crystal & symmetry & functional & result \\
\hline
AuRu(SO₄)₂ & P1̄, triclinic & DFT (r2SCAN) & stiffness matrix element C11 99.4 GPa; stiffness matrix element C12 39.6 GPa; stiffness matrix element C13 41.0 GPa; stiffness matrix element C22 101 GPa; stiffness matrix element C23 23.8 GPa; stiffness matrix element C33 62.9 GPa \\
RbK(OH)Br & P2₁/m, monoclinic & r2SCAN+rVV10 & VB1–VB2 splitting 0.00 eV \\
AgAu₆Ga₂ & Amm2, orthorhombic & DFT (r2SCAN) & Au–Ga nearest-neighbor distance 2.67 angstrom; Ag–Au nearest-neighbor distance 2.76 angstrom; shortest Au–Au distance 2.84 angstrom \\
CaAg₄In₈ & I4/mmm, tetragonal & DFT (r2SCAN) & number of 4d electrons per silver atom in filled states 9.8; normalized first moment of the occupied Ag 4d projected density of states about EF -5.49 eV; number of 5s electrons per indium atom in filled states 1.2; normalized first moment of the occupied In 5s projected density of states about EF -5.49 eV; number of 5p electrons per indium atom in filled states 2.2; normalized first moment of the occupied In 5p projected density of states about EF -3.52 eV \\
Y₂Co₃AlGe₄ & P4̄m2, tetragonal & DFT (r2SCAN) & mean atomic volume 16.3 Å³ per atom \\
Pb₂TiGeO₆ & P4mm, tetragonal & r2SCAN shifted to the HSE06 gap & refractive index for 589 nm light polarised normal to the c axis 2.41; refractive index along the c axis at 589 nm 2.36 \\
C₆H₇N₅O₄S & P1̄, triclinic & r2SCAN+rVV10 & effective mass of holes in a direction inclined at 11° to [110] 25 m0 \\
Li₃LaBi₂S₆ & C2/m, monoclinic & r2SCAN shifted to the HSE06 gap & energy at which direct absorption first reaches 1 per micrometre 3.09 eV; theoretical energy difference ΔE (absorption onset minus band gap) 0.34 eV; energy at which direct absorption first reaches 10 per micrometre 3.38 eV; absorption coefficient at 589 nm from direct transitions 0.00 per μm; ideal solar cell efficiency for a 0.5 μm thick absorber with direct absorption only 3.2 % \\
BaCoOsO₆ & P312, trigonal & r2SCAN+U & θCW -34 K \\
Fe₂(PO₄)₃ & R3̄c, rhombohedral & r2SCAN+U & P–O nearest-neighbor distance 1.52 angstrom; Fe–O nearest-neighbor distance 1.98 angstrom \\
ZrPdAs₂ & P4/nmm, tetragonal & DFT (r2SCAN) & hyperbolic window width 0.00 eV; mean interband ε″ (800–2500 nm) 42 \\
CuMg30AlO32 & P4/mmm & DFT (r2SCAN) & modulus of rigidity 127 GPa; Young's modulus of elasticity 305 GPa; Poisson's ratio σ 0.20; crystal density 3.72 g/cc; bulk modulus (K) 168 GPa; universal elastic anisotropy (AU) 0.22 \\
MgNb2Ir3Sb3 & Cc & r2SCAN shifted to the HSE06 gap & index of refraction along b at a wavelength of 589 nm 4.92; refractive index nearly perpendicular to (100) at a wavelength of 589 nm 4.93; principal index of refraction at λ = 589 nm with vibration direction 6° from c 5.20 \\
Zr₂TiPd₄Sb₄ & I4̄2m, tetragonal & DFT (r2SCAN) & average Bader charge of Zr 1.68 e; average Bader charge of Ti 1.51 e; average Bader charge of Pd -1.00 e; average Bader charge of Sb -0.22 e \\
C₁₂H₁₆N₂NiO₈ & P1̄, triclinic & r2SCAN+rVV10 & ⟨V_Bader⟩(N) 12.0 Å^3; ⟨V_Bader⟩(H) 3.6 Å^3; ⟨V_Bader⟩(Ni) 8.9 Å^3; ⟨V_Bader⟩(C) 8.9 Å^3; ⟨V_Bader⟩(O) 16.3 Å^3 \\
VCrGa & I4mm & DFT (r2SCAN) & site-projected magnetic moment of V 1.84 μB; site-projected magnetic moment of Cr -2.13 μB; site-projected magnetic moment of Ga 0.05 μB \\
Rh2AuIn2 & P4/mbm & DFT (r2SCAN) & density of states at the Fermi level 0.39 per eV per atom \\
Sc₄NiIrCu₂ & R3̄m, rhombohedral & DFT (r2SCAN) & real permittivity ε′ at 633 nm -0.51; imaginary part of the dielectric constant at a wavelength of 633 nm 11 \\
Ti3Ru2Sn3 & P-62m & DFT (r2SCAN) & N_3d(EF) of Ti in states/(eV·Ti atom) 0.48; N_4d(EF) of Ru in states/(eV·Ru atom) 0.33; N_5s(EF) of Sn in states/(eV·Sn atom) 0.054; N_5p(EF) of Sn in states/(eV·Sn atom) 0.14 \\
TaCoGe & F4̄3m, cubic & DFT (r2SCAN) & E_f -0.47 eV atom⁻¹ \\
HoCoGa & Pnma, orthorhombic & DFT (r2SCAN) & total magnetic moment μ_tot excluding 4f electrons 0.00 μB per formula unit \\
C₇H₆N₂S₃ & P2₁/c, monoclinic & hybrid DFT (HSE06) & theoretical minimum direct band gap 2.40 eV; theoretical band-gap energy (incl. SOC) 2.24 eV \\
Rb₃SrMg₂F₉ & P3̄m1, trigonal & hybrid DFT (HSE06) & theoretical band gap 8.93 eV \\
Zr₃Al & Pm3̄n, cubic & DFT (r2SCAN) & EFG Vzz (Zr) 13.5 ×10²¹ V/m²; EFG asymmetry parameter η at the Zr site 0.00; Zr quadrupolar coupling magnitude 57.6 MHz; max. NQR freq. (Zr) 17.3 MHz; EFG Vzz (Al) 0.00 ×10²¹ V/m² \\